First-principles data

| formula | space group | case | functional | hole conductivity effective mass (directional harmonic mean) [m₀] | strain energy [meV per atom] | uniaxial stress σ (positive in tension) [GPa] |
|---|---|---|---|---|---|---|
| HfPtS2Se2 | P3m1 | +1% [1-100] uniaxial strain | r2SCAN+D3(BJ) | 1.348 | 0.932 | 1.383 |